Within r²SCANh+SOC, ordered RbSi0.5Ge0.5H3 (Pm, No. 6) is found to have a calculated smallest direct gap of 3.292 eV.